DFT results

When rock salt GaN with compensating vacancies on 4.17% of the cation sites and compensating vacancies on 4.17% of the N sites (unstrained Ga₄₆N₄₆ supercell) is calculated with HSE06 on r²SCAN+rVV10 geometries (remark: this method missed its lab check), the calculated band gap (counting any defect levels) is 2.37 eV.

When ZnMe2 adsorbed on Si(100)-(2×1), with one H on each dimer atom (coverage 0.85 per nm², reacted: split into ZnCH3 (on Si) and CH3 (on Si), 1 Zn-C bond opened) is calculated with ωB97M-V//r²SCAN+rVV10 (remark: not checked against measurements; other products may be lower), the reactive adsorption energy from the gas (negative if exothermic) is -0.67 eV.

We ran CCSD(T)//ωB97X-D3(BJ) on gaseous InH2(tBu) (name: (tert-butyl)dihydridoindium) (remark: not checked against measurements) and found that its vertical ionization energy is 8.61 eV, its adiabatic ionization energy is 7.66 eV, its vertical electron affinity is 0.22 eV, its adiabatic electron affinity is 0.62 eV and its anion vertical detachment energy is 1.25 eV.

When the gas-phase dissociation MgH(NEtMe)⁺ → Mg(NEtMe)⁺ (rearranged) + H is calculated with ωB97M-V//ωB97X-D3(BJ) (remark: not checked against measurements), the dissociation energy at 0 K is 2.47 eV.

We ran r²SCAN (VASP) on P on C's site at the single Shockley stacking fault (3,1) on (0001) in SiC (P63mc) (4H polytype, Zhdanov numbers counted towards the Si face, charge +1) (remark: not checked against measurements; uncertain by about 0.005 eV from the potential step across the fault) and found that its segregation energy (on the site nearest the fault plane, negative if bound, from the bulk's cubic site, from the side of the polar fault on which the guest's energy is lower) is 0.097 eV and its segregation energy (on the lowest site near the fault, negative if bound, from the bulk's cubic site, from the side of the polar fault on which the guest's energy is lower) is 0.011 eV.

When an O atom (bonded to 2 In, 1 Ga and 1 Zn at 1.87 to 2.51 Å) in amorphous In-Ga-Zn oxide (In:Ga:Zn = 2:1:2) (defect-free, quenched sample 2) is calculated with HSE06 on r²SCAN geometries (remark: such values missed their lab check; a learned potential made the glass), the quadrupole coupling C_Q of ¹⁷O is -1.98 MHz.

When PH3 adsorbed on Ge(100)-(2×1):H with one H per dimer atom (A = 1.28 nm² per cell) is calculated with transition-state theory on ωB97M-V//r²SCAN+rVV10 (remark: not checked against measurements), the log10 of the rate constant of molecular desorption in s⁻¹ (150 °C) is 12.0, the log10 of the rate constant of molecular desorption in s⁻¹ (250 °C) is 12.4, the log10 of the rate constant of molecular desorption in s⁻¹ (350 °C) is 12.7 and the log10 of the rate constant of molecular desorption in s⁻¹ (450 °C) is 12.9.

We ran DFT-r2SCAN on one Rb interstitial in carbon-doped oxide (SiCOH) with one in four bridges being CH₂ (charge state +1, averaged over the lowest-energy site in each cell) (remark: the glass is a bond-switching model) and found that its Bader charge of Rb is 0.93 e and its net spin moment is 0 μB.

When hexafluorobutadiene adsorbed on bare amorphous InGaZnO4 (coverage 0.86 per nm², intact) is calculated with r²SCAN+rVV10 (remark: one small patch, and a learned potential made the glass; a bond of the surface opens), the net Bader charge on the adsorbate is 0.10 e and the vacuum level shift on adsorption is 0.49 eV.

We ran B3LYP-D4/C-PCM with 12 explicit outer waters on [Al(NH₂OH)(OH)(H₂O)₄]²⁺(aq) (octahedral, singlet, ligand bound by 1 O on N, protonated at amine N; ligand, in any protonation state: hydroxylamine) and found that its mean bond length from Al to the ligand's O on N is 1.897 Å, its mean bond length from Al to hydroxide is 1.823 Å, its mean bond length from Al to water is 1.949 Å, its number of hydrogen bonds donated to the outer waters is 10 and its number of hydrogen bonds accepted from the outer waters is 4.

We ran RPBE on r²SCAN geometries on vacancy-mediated Ag diffusion in TiN (Fm3̄m, cubic) (substituting for N, as a complex with a vacant N site) (remark: the same calculation in r2SCAN missed its lab check) and found that its activation energy of diffusion at a fixed vacancy concentration is 3.11 eV.

When a Zn atom (bonded to 4 O; 2.58 Å from the defect) at interstitial H (charge -1; as H on metal; nearest metals Zn at 1.6 Å, Zn at 1.7 Å, Zn at 2.6 Å, Zn at 2.6 Å and Zn at 2.8 Å) in amorphous In-Zn mixed oxide with a molar In-to-Zn ratio of 1:3 is calculated with DFT-r2SCAN (remark: such values missed their lab check; a learned potential made the glass; usually not the lowest form at this charge; includes a lasting rearrangement of the glass), the quadrupole coupling C_Q of ⁶⁷Zn is -21.8 MHz and the field-gradient asymmetry η is 0.89.

We ran DFT-PBEsol on polar Pca2₁ ZrO₂ with cation-site fractions of 3.12% In and 3.12% Nb (0 GPa, one Zr₃₀InNbO₆₄ quasirandom supercell, spatially uniform +P to −P switching, tetragonal pathway) (remark: not checked against measurements) and found that its switching barrier is 39.0 meV per formula unit, its energy of the reversed state relative to the start, with the dopants left in place is -0.7 meV per formula unit and its spontaneous polarization (half the charge switched along c) is 54.2 μC/cm².

We ran r²SCAN-D4//ωB97X-D3(BJ) on the gas-phase electron-impact dissociative ionization PdBr₂ + e⁻ → Br⁺ + PdBr + 2e⁻ (remark: not checked against measurements) and found that its thermochemical threshold energy at 0 K is 14.00 eV.

We ran r²SCAN on HSE06 geometries on an O vacancy complexed with an O vacancy in C-type Y₂O₃ (charge +1, spin 1/2, about C2 symmetry, nucleus: Y with 5 O at 2.22 to 2.32 Å, 4.19 Å from the atom with the most spin, mean of 2 alike) (remark: hardly checked against measurements for such a metal; the orbital term is left out, and may be large; the isotropic part lacks core polarization) and found that its isotropic ⁸⁹Y hyperfine coupling a is -40.5 MHz and its axial ⁸⁹Y hyperfine coupling b (A∥ = a + 2b) is -2.46 MHz.

When CH₃NC/γ-TiAl(110) (Al-terminated) is calculated with rev-vdW-DF2, the shortest bond from adsorbate C to surface Ti is 2.00 Å, the shortest bond from adsorbate C to surface Al is 2.09 Å, the shortest bond from adsorbate N to surface Al is 1.91 Å, the shortest bond from adsorbate N to surface Ti is 2.45 Å, the longest C-N bond length within the adsorbate is 1.46 Å and the C-H bond length within the adsorbate is 1.10 Å.

When gaseous AlF3(C2H4) (name: (ethylene)trifluoroaluminium) is calculated with binary-encounter-Bethe (BEB) theory on Hartree-Fock orbitals with an ωB97M-V threshold (remark: not checked against measurements), the peak total electron-impact ionization cross section is 9.17 Å² and the electron energy at the peak of the ionization cross section is 100 eV.

When surface-bound CH₃ on the (0001) facet of ruthenium (in-plane cell area 1.02 nm²) is calculated with rev-vdW-DF2, the work function (1.0 per nm²) is 4.92 eV, the mean Bader charge per adsorbate (1.0 per nm²) is -0.29 e, the work function (2.9 per nm²) is 4.31 eV, the mean Bader charge per adsorbate (2.9 per nm²) is -0.31 e, the work function (3.9 per nm²) is 4.04 eV and the mean Bader charge per adsorbate (3.9 per nm²) is -0.32 e.

We ran DFT-r2SCAN on the Σ19 (331)[1-10] symmetric tilt grain boundary in CsCl-type RuAl and found that its shortest Al-Al distance is 2.48 Å, its shortest Al-Ru distance is 2.33 Å and its shortest Ru-Ru distance is 2.31 Å.

We ran DFT-r2SCAN on an O atom (bonded to 3 In and 1 Ga; 2.77 Å from the defect) at interstitial H (charge -1; as H on metal; nearest metals Zn at 1.6 Å, In at 2.1 Å, In at 2.9 Å, In at 3.0 Å and In at 3.1 Å) in a-In–Ga–Zn–O with cation ratio In:Ga:Zn = 4:2:3 (remark: not checked against measurements; a learned potential made the glass; usually not the lowest form at this charge; without the cell's charged background, about 0.2 eV higher per unit of positive charge; with the core hole its sign may differ) and found that its initial-state O 1s binding-energy shift (relative to its element's mean in the defect-free film) is -0.05 eV and its initial-state O 1s binding-energy shift (relative to the same atom without the defect) is -0.17 eV.

We ran a collision-limit estimate on ωB97M(2)//PBE0-D3(BJ) on the gas-phase reaction Te(OH) → Te + OH (remark: not checked against measurements; spin-orbit coupling is treated only roughly) and found that its log10 of an upper bound on the high-pressure rate constant in s⁻¹ (200 °C) is -12.6, its log10 of an upper bound on the high-pressure rate constant in s⁻¹ (300 °C) is -7.7 and its log10 of an upper bound on the high-pressure rate constant in s⁻¹ (400 °C) is -4.2.

When O atom adsorption on the (100) surface of Cu (Fm3̄m, cubic) (unreconstructed vicinal (9 1̄ 1) surface, steps along [011], terrace width 11.4 Å, one O per 7.6 Å of step length, O at a step site, bound to 2 step-edge and 1 step-foot Cu atoms) is calculated with DFT-PBEsol (remark: not checked against measurements; on a coarse k-mesh; may be a saddle), the energy above its best site at the step is 0.38 eV.

When Cu substitution for Ni at the (110) TB in MnP-type NiSi (site of lowest segregation energy, one solute atom per 0.68 nm²) is calculated with DFT-r2SCAN, the shortest Cu-Si distance from the solute is 2.35 Å, the shortest Cu-Ni distance from the solute is 2.59 Å, the Bader charge of the Cu solute is -0.13 e and the Voronoi volume of the Cu solute is 12.3 Å³.

We ran DFT-r2SCAN on a free-standing 0.91 nm thick (110) film of WSi2 (I4/mmm) (4 atomic layers) and found that its density of states at the Fermi level is 0.462 states/(eV atom).

We ran DFT (LDA) on a bilayer of H-MoSTe (Te-Mo-S from the bottom) on WSe2 sliding from AbA BaB to AbA CbC stacking (anion positions in capital letters, lowest plane first, strained to remove the lattice mismatch) (remark: not checked against measurements) and found that its lattice constant is 3.271 Å, its change in the electrostatic potential step (vacuum above minus below) is 29.8 mV, its switchable 2D polarization (half the magnitude of the change in the vertical dipole per area) is 0.132 pC/m, its sliding barrier (out of AbA BaB stacking) is 52.31 meV per unit cell, its sliding barrier per area (out of AbA BaB stacking) is 5.643 meV/Å² and its sliding barrier (out of AbA CbC stacking) is 0.36 meV per unit cell.

When a substitutional N impurity at the O site in monoclinic HfO₂ (P2₁/c, monoclinic) (O site type: 4 × Hf at mean 2.20 Å, spin polarization 1 μB at q = 0 and 0 μB at q = -1, metastable minimum used for q = 0) is calculated with DFT-HSE06 (remark: one charge is never the lowest (negative U)), the mass-weighted displacement ΔQ between the charge states (0/-1) is 3.10 amu^½ Å and the largest displacement of an atom between the charge states (0/-1) is 0.17 Å.

When a N interstitial defect in alpha-quartz SiO₂ (P3₂21, trigonal) (N↑ − N↓ equivalent to 0 μB at q = +1 and 1 μB at q = 0) is calculated with HISS (remark: such values missed their lab check), the emission width at 0 K (electron capture at charge +1) is 0.82 eV and the emission width at 0 K (hole capture at charge 0) is 0.81 eV.

We ran rev-vdW-DF2 on SiH₃F* ⟶ SiH₂F* + H* at the Si-terminated (011) facet of PtSi (lattice constants b < a < c) (remark: this method missed its lab check) and found that its activation barrier from the adsorbed reactant is 0.37 eV and its energy of the transition state relative to the gas-phase reactant is 0.12 eV.

When a two-atom system of uncharged B and Kr in free space (lowest-lying state found, central collision (b = 0), energy in the centre-of-mass frame) is calculated with scalar-relativistic MP2 (remark: not checked against measurements), the distance of closest approach (at 1000 eV) is 0.3647 Å and the distance of closest approach (at 3000 eV) is 0.2177 Å.

When the reaction CH3N(CH2)CH2CHN(CH2)CH3* → CH3NCH2CHN(CH2)CH3* + CH2* on Co/Si-terminated CoSi(100) is calculated with r²SCAN+rVV10//rev-vdW-DF2 (remark: not checked against measurements; the slab's lower magnetic state isn't used), the reaction energy (each species adsorbed separately) is -0.27 eV.

We ran ωB97X-D3(BJ) on the reactant complex of the gas-phase oxidative addition Ru(tmm)(CO)2 + HI → RuH(tmm)I(CO)2 (singlet; tmm: trimethylenemethane) and found that its I-H distance (bond that the reaction breaks) is 1.61 Å, its I-H Mayer bond order (bond that the reaction breaks) is 0.95, its Ru-I distance (bond that the reaction forms) is 2.67 Å, its Ru-I Mayer bond order (bond that the reaction forms) is 0.55, its Ru-H distance (bond that the reaction forms) is 3.46 Å and its Ru-H Mayer bond order (bond that the reaction forms) is 0.00.

We ran LAK on r²SCAN geometries on a Ga atom (bonded to 4 O at 1.82 to 1.84 Å) in amorphous In-Ga mixed oxide with a molar In-to-Ga ratio of 1:5 (quenched sample no. 2, free of defects) (remark: such values missed their lab check; a learned potential made the glass) and found that its quadrupole coupling C_Q of ⁷¹Ga is 12.5 MHz.